Calculated properties

Within ωB97X-D3(BJ), the gas-phase protolysis InCp + N2H4 → In(NH2NH) + CpH is found to have an In-N bond length in the first product (bond formed by the reaction) of 2.09 Å, a Mayer bond order of the new In-N bond in the first product of 0.96, a Hirshfeld charge q(In) in the first product of 0.28 e, a H-C distance (new bond, second product) of 1.11 Å and a H–C Mayer bond order in the second product (new bond) of 0.92.